Calculated properties

NiPd2Cu (P4/mmm) | DFT-r2SCAN | Ni–Pd nearest-neighbor distance 2.59 Å | Pd–Cu nearest-neighbor distance 2.62 Å
Ba2AlSbTe5 (Cmc2_1) | r²SCAN+rVV10 | Al–Te nearest-neighbor distance 2.59 Å | Sb–Te nearest-neighbor distance 2.87 Å | Ba–Te nearest-neighbor distance 3.44 Å
Tl2MnOsO6 (Fm-3m) | r²SCAN+U | Os–O nearest-neighbor distance 1.86 Å | Mn–O nearest-neighbor distance 2.19 Å | Tl–O nearest-neighbor distance 2.87 Å
MnCmOTe2 (C2/m) | DFT-r2SCAN | Mn–O nearest-neighbor distance 2.17 Å | nearest-neighbour distance d(Cm–O) 2.30 Å | Mn–Te nearest-neighbor distance 2.70 Å
zinc aluminum selenide (Pm) | r²SCAN+rVV10 | Al–Se nearest-neighbor distance 2.30 Å | Zn–Se nearest-neighbor distance 2.43 Å
LaPd4As3 (P4/mmm) | DFT-r2SCAN | shortest As–As distance 2.53 Å | Pd–As nearest-neighbor distance 2.54 Å | La–As nearest-neighbor distance 3.27 Å
RbLiP2O6 (Fdd2) | DFT-r2SCAN | P–O nearest-neighbor distance 1.48 Å | Li–O nearest-neighbor distance 1.88 Å | Rb–O nearest-neighbor distance 2.82 Å
RaYCuCoO5 (P4/nmm) | r²SCAN+U | Co–O nearest-neighbor distance 1.78 Å | Cu–O nearest-neighbor distance 1.97 Å | Y–O nearest-neighbor distance 2.40 Å | Ra–O nearest-neighbor distance 2.77 Å
γ-Au5Zn8 (I-43m) | DFT-r2SCAN | Au–Zn nearest-neighbor distance 2.61 Å
Sr3PbTe4 (P4/mmm) | r²SCAN+rVV10 | Pb–Te nearest-neighbor distance 3.29 Å | Sr–Te nearest-neighbor distance 3.30 Å
La2Ni4In5 (Fmmm) | DFT-r2SCAN | Ni–In nearest-neighbor distance 2.45 Å | La–Ni nearest-neighbor distance 3.10 Å
Cu3Zn2Al8 (Cmmm) | DFT-r2SCAN | Zn–Al nearest-neighbor distance 2.50 Å | Cu–Al nearest-neighbor distance 2.52 Å
Cs3CuHg2Cl9 (P-3m1) | r²SCAN+rVV10 | Cu–Cl nearest-neighbor distance 2.43 Å | Hg–Cl nearest-neighbor distance 2.64 Å | Cs–Cl nearest-neighbor distance 3.63 Å
Er5Sb3 (P63/mcm) | r²SCAN+rVV10 | Er–Sb nearest-neighbor distance 3.00 Å | shortest Er–Er distance 3.09 Å
CoNi2Pd6 (Fmmm) | DFT-r2SCAN | Ni–Pd nearest-neighbor distance 2.58 Å | Co–Pd nearest-neighbor distance 2.59 Å
Gd2Re3B6 (C2/c) | DFT-r2SCAN | shortest B–B distance 1.79 Å | Re–B nearest-neighbor distance 2.11 Å | Gd–B nearest-neighbor distance 2.69 Å